Simulation summary

| Formula | Space group | System | Functional | Remark | ⁶⁷Zn Fermi contact parameter a [MHz] | Zn-67 anisotropic HFCC A_dip (A∥ = A_iso + 2A_dip) [MHz] |
|---|---|---|---|---|---|---|
| wurtzite zinc oxide | P63mc, no. 186 | Zn-site Sn paired with a vacant Zn site (SnZn–VZn), charge +2, spin 1, about Cs symmetry, nucleus: Zn with 4 O at 1.94 to 2.01 Å, 2.01 Å from the atom with the most spin, mean of 2 alike | r2SCAN on HSE06 geometries | the isotropic part lacks core polarization | -11.2 | -1.33 |
| IGZO (InGaZnO4) | P2/m, no. 10 | Zn-on-In antisite (ZnIn), Ga and Zn ordered in rows, charge +1, spin 1, on the In site with 6 O at a mean 2.19 Å, about Cs symmetry, nucleus: Zn with 4 O at 1.95 to 2.06 Å, 2.06 Å from the atom with the most spin, mean of 2 alike | r2SCAN on HSE06 geometries | the isotropic part lacks core polarization | -14.3 | 2.98 |
| c-silicon | - | substitutional Zn paired with an interstitial F atom (Zn_Si–F_i), charge 0, spin 1/2, about Cs symmetry, nucleus: Zn with 1 F at 2.07 Å and 3 Si at 2.32 to 2.51 Å, part of the defect, 2.51 Å from the atom with the most spin | PBEsol on HSE06 geometries | the isotropic part lacks core polarization | -6.83 | 8.23 |